Computed values

zincblende SiGe, P-on-Ge substitution next to a B-on-Ge substitution, an ordered alloy, charge 0, atom: P with 4 Si at 2.34 to 2.42 Å, part of the defect
functional: PBEsol ΔSCF on r2SCAN geometries
remark: such values missed their lab check, which had only other elements; one k-point can split like atoms by about 0.3 eV
P 2p core-level shift with respect to P_Ge in the +1 charge state: -0.31 eV

aqueous cleavage of the Sn-O bond of Sn(CH3)(OH)2-OSn(OH)2CH3 (a cluster model of a tin-oxo resist) by Cl⁻, 3 additional explicit waters, etchant concentration 1 mol/L, via initial coordination of the entering group to the metal
functional: PBE0-D3(BJ)/SMD//B3LYP-D4
remark: this method missed its lab check; the metal has fewer neighbors than in many solids, so may react far more easily than its film; the metal may hold too few waters; ωB97M-V's barriers on metals are below measured ones; forms with a further bridge, which can be much lower, were left out
largest free energy barrier at 25 °C measured from the reactants or any preceding minimum: 26.4 kJ mol⁻¹
log₁₀(k_TST/s⁻¹) per bond (25 °C, [etchant] = 1 M): 8.2

gas-phase reaction GeCl3(OEt) → GeCl3 + OEt
functional: PBE0-D3(BJ)
d(Ge-O) to the leaving ligand in the reactant: 1.736 angstrom
total Mayer-Wiberg bond order to the leaving ligand: 0.81
relaxed force constant of the dissociating bond: 432 N/m
QTAIM charge of the leaving ligand in the reactant: -0.57 e
bond snapping energy (electronic, unrelaxed fragments): 362 kJ mol⁻¹

the gas-phase dissociative ionization e⁻ + Ru(OH)4 → Ru(OH)3⁺ + OH + 2 e⁻
functional: ωB97M-V//ωB97X-D3(BJ)
remark: not checked against measurements
reaction threshold energy from thermochemistry at 0 K: 11.40 eV

carbon-doped oxide (SiCOH) with two CH3 for every three Si (amorphous Si27C18O45H54 model), reaction Si-CH3 + H2S → Si-SH + CH4 of one molecule with one Si-CH3 bond, for one 1.83 Å Si–C bond selected for low transition-state energy, attacked Si coordinated by 3 O and 1 C, leaving C by 3 H and 1 Si, at 111°, 111° and 111° to the breaking bond
functional: r2SCAN+rVV10
remark: this method missed its lab check on reaction energies; the glass is a bond-switching model
reaction energy (relative to the gas-phase molecule and pristine glass, by-product in the gas phase, negative if exothermic): -0.65 eV

gas-phase reaction GeH → Ge + H
functional: r2SCAN-D4//PBE0-D3(BJ)
bond strength as the dissociation enthalpy at T = 298 K: 270.6 kJ mol⁻¹

Ge (germanium) (space group Fd-3m), slip by 1/6[11-2] on (111), glide set, n-type, free carriers 10×10²⁰ /cm³
functional: r2SCAN meta-GGA
remark: not checked against measurements
unstable stacking fault energy γ_usf with relaxation only normal to the slip plane: 1687 mJ/m²
fraction of the full slip at which the generalized stacking fault energy peaks, relaxed only along the normal: 0.5
ideal shear strength (atoms relaxed only normal to the slip plane): 23.86 GPa
generalised stacking fault energy at complete slip, with relaxation restricted to the normal direction: 66.5 mJ/m²

CHCHCHCHCH* → CHCHCHCHC* + H* on Ir(111)
functional: harmonic transition-state theory on rev-vdW-DF2
remark: this method missed its lab check on barriers
lg(k_fwd/s⁻¹) at 200 °C: 10.5
lg(k_fwd/s⁻¹) at 300 °C: 11.0
lg(k_fwd/s⁻¹) at 400 °C: 11.3
log10 of the reverse reaction rate per site in s⁻¹ at unit coverages and 300 °C: 7.7

a-In–Ga–Zn–O with cation ratio In:Ga:Zn = 2:1:2, In atom (bonded to 6 O; 2.35 Å from the defect) at an O vacancy (charge +2; the missing O was bonded to 2 In and 1 Zn; nearest metals In at 2.3 Å, In at 2.4 Å, Zn at 2.8 Å, In at 2.8 Å and In at 3.1 Å)
functional: r2SCAN meta-GGA
remark: not checked against measurements; a learned potential made the glass; without the cell's charged background, about 0.2 eV higher per unit of positive charge; with the core hole its sign may differ
ΔEB(In 1s, initial state) with respect to the pristine-film In average: 0.15 eV
change in the atom's initial-state In 1s binding energy on introducing the defect: 0.14 eV

Zn on Ta's site in amorphous TaN, mean over sites
functional: RPBE on r2SCAN geometries
remark: not checked against measurements; a learned potential made the glass
substitution energy relative to bulk Zn and bulk Ta: 1.76 eV

the gas-phase dissociation B(PH3)⁺ → B⁺ + PH3
functional: ωB97M-V//ωB97X-D3(BJ)
remark: not checked against measurements
reaction energy for dissociation at 0 K: 1.93 eV

aqueous wet-etch step in which two HF together break the Mo-O bond of the MoO3 model MoO2(OH)-OMoO2OH, extra explicit H2O: 3, etchant: 1 mol/L, preassociated, pathway: metal binds incoming ligand first
functional: ωB97M-V/SMD//B3LYP-D4
remark: this method missed its lab check; the metal has fewer neighbors than in many solids, so may react far more easily than its film; the metal may hold too few waters; ωB97M-V's barriers on metals are below measured ones; forms with a further bridge, which can be much lower, were left out
largest free energy barrier at 25 °C measured from the reactants or any preceding minimum: 39.3 kJ mol⁻¹
lg(k/s⁻¹) per bond from Eyring theory at 25 °C and c(preassociated etchant) = 1 mol/L: 5.9